Crystal & Space group & Case & Functional & Remark & Result \\
\hline
near-interfacial V_O in an amorphous Al$_2$O$_3$/InGa$_3$Zn$_2$O$_8$ bilayer, both layers amorphous & - & 0.7 Å into the amorphous Al2O3 from interface 1, total charge 0, reaction: the O vacancy + H2 → 2 H on its cations & RPBE & one path at one site in one model; the reactants have a lower arrangement; not checked against measurements & initial-state energy relative to the isolated neutral site and gas-phase H$_2$ 1.40 eV \\
inverse spinel Zn$_2$SnO$_4$ & P4$_1$22, #91 & Au substitutional on Sn & HSE06 hybrid DFT & this charge state isn't settled & closest gold–oxygen distance, charge state +1 1.98 Å; Au displacement from the ideal lattice site, charge state +1 0.06 Å; closest gold–oxygen distance, charge state 0 1.99 Å; Au displacement from the ideal lattice site, charge state 0 0.04 Å; closest gold–oxygen distance, charge state -1 1.99 Å; Au displacement from the ideal lattice site, charge state -1 0.02 Å \\
gaseous Ti(CH2SiMe3)Cl3 & - & name: trichloro(trimethylsilylmethyl)titanium & PBE0-D3(BJ)//ωB97X-D3(BJ) & not checked against measurements; the ion is at best metastable & adiabatic ionisation potential (AIP) 8.96 eV \\
InGaZnO$_4$ (amorphous) & - & In atom (bonded to 5 O; 3.42 Å from the defect) at an O vacancy (charge +2; the missing O was bonded to 1 In, 1 Ga and 1 Zn; nearest metals Zn at 2.3 Å, In at 2.6 Å, Ga at 2.7 Å, Zn at 3.2 Å and In at 3.4 Å) & r2SCAN meta-GGA & such values missed their lab check, which had only other elements; a learned potential made the glass & nuclear quadrupole interaction constant C_Q(¹¹⁵In) 241 MHz; η (EFG) 0.26 \\
wurtzite GaN & - & pair made of an O substitutional on N and a Ga vacancy, charge 0, spin 1, about Cs symmetry & DD-PBE0 on HSE06 geometries & the ground state is unsure & net spin magnetization summed over all Ga sites -0.02 electrons; net spin magnetization summed over all N sites 2.02 electrons; net spin magnetization summed over all O sites 0.00 electrons \\
OH-terminated α-cristobalite SiO$_2$(101) with 4.9 single Si-OH groups per nm² & - & band of the N-C stretch of CH3 bonded to N (mixed with the skeletal bend at Hf bonded to three N and two O; N-C stretch of CH2 bonded to C and N; one mode per cell) at the reacting site after the step O-H* + Hf(NEtMe)4 → O-Hf(NEtMe)3* + HNEtMe, 1.6 nm² cell & rev-vdW-DF2 & not checked against measurements; the product may have lower forms & absolute IR intensity A per cell (E-field perpendicular to the surface) 12 km/mol \\
gaseous ReO2Cl & - & name: chlorodioxorhenium & ωB97M-V//ωB97X-D3(BJ) & not checked against measurements & vertical ionisation energy (VIE) 10.08 eV; adiabatic ionisation potential (AIP) 9.93 eV; vertical electron affinity 2.27 eV; adiabatic EA 2.53 eV \\
the gas-phase oxidative addition Pt(CH3)2(cod) + CH3OH → PtH(CH3O)(CH3)2(cod) & - & cod: 1,5-cyclooctadiene & ωB97X-D3(BJ) & the path may end in a higher isomer of the product & ΔS$_{rxn}$ at 298 K and 1 bar -173.3 J/(mol K); ΣZPE(products) − ΣZPE(reactants) 4.5 kJ/mol \\